Mo3Si [#223], platinum substituting for molybdenum (Pt_Mo) | PBEsol on r2SCAN geometries (remark: not checked against measurements) | solution energy (against bulk Pt and bulk Mo) 1.27 eV
tausonite (SrTiO3), interstitial chromium (Cr_i) | DD-RSH-CAM (remark: a lower state may be missing; less sure for a partly filled d or f shell; this method missed its lab check) | transition level above valence band (+2/0) 3.94 eV | transition level below conduction band (+2/0) 0.33 eV
amorphous InZnO_x (In/Zn = 1/3), Zn atom (neighbours O at 1.86, 1.94, 1.97 and 2.06 Å; nearest metal In at 2.96 Å; 2.44 Å from the defect) at interstitial H (charge +1; as a hydroxyl; nearest metals Zn at 2.4 Å, Zn at 2.4 Å, Zn at 2.6 Å, Zn at 2.6 Å and In at 2.6 Å) | HSE06 on r2SCAN geometries (remark: such values missed their lab check; a learned potential made the glass) | quadrupole coupling C_Q of ⁶⁷Zn 25.6 MHz | field-gradient asymmetry η 0.70
the reaction H2O* → OH* + H* on Mo(321) precovered with 7.2 Br per nm², 1.11 nm² cell | optB88-vdW//rev-vdW-DF2 (remark: the same calculation in rev-vdW-DF2 missed its lab check on clean surfaces' barriers) | activation barrier from the adsorbed reactant 0.57 eV | reverse activation barrier from the separately adsorbed products 1.82 eV | energy of the transition state less that on the clean surface, both relative to the gas 0.31 eV
reactant complex of the gas-phase insertion Ti(N(CH3)2)2Cl2 + SiCl2 → Ti(N(CH3)2)2(SiCl3)Cl, singlet | r2SCAN-D4//ωB97X-D3(BJ) (remark: not checked against measurements) | enthalpy at 298 K relative to the separated reactants -41.8 kJ/mol
non-crystalline In–Ga–Zn oxide with [In]:[Ga]:[Zn] = 10:1:1, O atom (bonded to 3 In and 1 Ga; to 2 In and 1 Ga without the defect; 2.65 Å from the defect) at two interstitial H from a split H2 (charge 0; as one H on metal and a hydroxyl; the metals nearest to either H are In at 1.9 Å, In at 2.0 Å, In at 2.5 Å, In at 2.6 Å and In at 2.7 Å) | HSE06 on r2SCAN geometries (remark: such values missed their lab check; a learned potential made the glass) | quadrupole coupling C_Q of ¹⁷O 3.12 MHz
the gas-phase insertion SiCl(CH3)3 + SiHCl → CH3SiHClSiCl(CH3)CH3 | transition-state theory with Eckart tunneling on CCSD(T)//ωB97X-D3(BJ) (remark: the same calculation in ωB97M-V missed its lab check on rates; may be far slower at low pressure) | log10 of the rate constant in cm³ molecule⁻¹ s⁻¹ (100 °C, high-pressure limit) -25.3 | log10 of the rate constant in cm³ molecule⁻¹ s⁻¹ (200 °C, high-pressure limit) -23.1 | log10 of the rate constant in cm³ molecule⁻¹ s⁻¹ (300 °C, high-pressure limit) -21.7 | log10 of the rate constant in cm³ molecule⁻¹ s⁻¹ (400 °C, high-pressure limit) -20.7
non-crystalline In–Ga–Zn oxide with [In]:[Ga]:[Zn] = 1:4:1, Ga atom (bonded to 5 O; 3.03 Å from the defect) at an O vacancy holding two H (charge +2; as one H on metal and a hydroxyl; the missing O was bonded to 2 Ga and 1 Zn; nearest metals Ga at 1.8 Å, Ga at 1.9 Å, Zn at 2.6 Å, Ga at 2.9 Å and Ga at 3.7 Å) | r2SCAN (remark: such values missed their lab check; a learned potential made the glass) | quadrupole coupling C_Q of ⁷¹Ga -7.7 MHz | field-gradient asymmetry η 0.84
adsorbate-free Si(100) with buckled Si-Si dimers in a p(2×2) arrangement, N atom (in C12H29N3Ta; bonded to 2 C and Ta; one of 2 alike) of reacted Ta(NtBu)(NEt2)3 (split into C12H29N3Ta (on Si) and C4H10N (on Si)), coverage 0.42 per nm² | r2SCAN ΔSCF on r2SCAN+rVV10 geometries (remark: its lab check passed, but had no case like this; other products may be lower) | core-level N 1s binding energy (from the vacuum level of the adsorbate-free surface, calibrated to one measured line) 403.64 eV
isolated Pt adatom at a close-packed step of the Pt(100) surface | r2SCAN+rVV10 (remark: the program warned about an electronic state) | energy at the step's foot relative to the terrace -0.170 eV
Ge4Se3S [#2], phosphorus substituting for germanium (P_Ge), an ordered alloy, on the 2i site with 1 S + 2 Se neighbours at a mean 2.53 Å | r2SCAN+rVV10 with HSE06 band edges (remark: this method missed its lab check) | highest stable charge 1 e | lowest stable charge -1 e
MgO, pair made of gallium substituting for magnesium and boron substituting for magnesium (Ga_Mg–B_Mg), charge +2, Cs symmetry, local vibrational mode: the 2nd highest of 4 | r2SCAN | share of the mode's kinetic energy (on the defect's B) 0.74 | share of the mode's kinetic energy (on an O 1.41 Å from the defect's B, the highest in share of 3 such) 0.14 | share of the mode's kinetic energy (on an O 1.41 Å from the defect's B, the 2nd highest in share of 3 such) 0.04 | share of the mode's kinetic energy (on an O 1.41 Å from the defect's B, the 3rd highest in share of 3 such) 0.04 | angle of the motion from a ⟨111⟩ direction (for the defect's B) 19 degrees
amorphous InZnO_x (In/Zn = 1/2), Zn atom (bonded to 4 O at 1.92 to 2.02 Å), defect-free, quenched sample 7 | LAK on r2SCAN geometries (remark: such values missed their lab check; a learned potential made the glass) | quadrupole coupling C_Q of ⁶⁷Zn -14.3 MHz
HBr-covered 4H-SiC(11-20) (7.5 HBr per nm², starting from the bare surface), removal of one surface atom as SiBr4(g), 1.07 nm² cell | RPBE//r2SCAN+rVV10 (remark: not checked against measurements; an upper bound) | removal energy (at the easiest site found, with any ligands taken from the surface) 5.53 eV
amorphous In-Ga-Zn oxide (In:Ga:Zn = 3:2:1), nearest metal to an H on metal at an O vacancy holding one H (charge +1) | r2SCAN (remark: such values missed their lab check, which had only other elements; a learned potential made the glass; some sites include a lasting rearrangement of the glass) | size of the quadrupole coupling C_Q of ¹¹⁵In (mean over 10 sites where that is In) 213 MHz | size of the quadrupole coupling C_Q of ¹¹⁵In (lowest of 10 sites where that is In) 79 MHz | size of the quadrupole coupling C_Q of ¹¹⁵In (highest of 10 sites where that is In) 340 MHz | scatter (1σ) of the size of the quadrupole coupling C_Q of ¹¹⁵In (over 10 sites where that is In) 98 MHz | size of the quadrupole coupling C_Q of ¹¹⁵In (mean over the 4 sites where it's bonded to 4 O and 1 H) 186 MHz | size of the quadrupole coupling C_Q of ¹¹⁵In (mean over the 6 sites where it's bonded to 5 O and 1 H) 231 MHz
non-crystalline In–Ga–Zn oxide with [In]:[Ga]:[Zn] = 1:1:2, In atom (bonded to 5 O; 3.64 Å from the defect) at interstitial H (charge -1; as H on metal; nearest metals Ga at 1.7 Å, In at 1.9 Å, Zn at 2.8 Å, Zn at 2.9 Å and Zn at 3.2 Å) | r2SCAN (remark: such values missed their lab check, which had only other elements; a learned potential made the glass; usually not the lowest form at this charge) | quadrupole coupling C_Q of ¹¹⁵In 261 MHz | field-gradient asymmetry η 0.07